Simulation summary

Compound & Symmetry & Case & Theory & Formation energy [eV] \\
\hline
Mo3B2 & P4/mbm & neutral B vacancy, 30-atom cell, B-rich & PET-MAD-S 1.6 (machine-learned potential) & 1.55 \\